Computed values

the AgNiPd2O6(001) surface [C2/m] was studied in r²SCAN, where its ionisation energy equals 4.59 eV. The (010) surface of RuC4O4 [Ibam] was studied in r2SCAN+rVV10, where its ionisation energy equals 5.74 eV. the Mg7ZnSc16O32(100) surface [P-43m] was studied in r²SCAN, where its ionisation energy equals 5.66 eV. Within r²SCAN, the polonium(IV) oxide(311) surface [Fm-3m] is found to have an ionisation energy of 5.57 eV. Within r²SCAN, the (10-14) surface of dolomite-type BaTi(BO3)2 [R-3] is found to have an ionisation energy of 6.15 eV. The (130) surface of Ca2ZnP2 [Cmc21] was studied in r²SCAN, where its ionisation energy equals 3.57 eV. the Cs2MgF4(001) surface [I4/mmm] was studied in r²SCAN, where its ionisation energy equals 5.89 eV. Within r²SCAN, the (001) surface of Sr3Pd2O5 [Immm] is found to have an ionisation energy of 2.85 eV.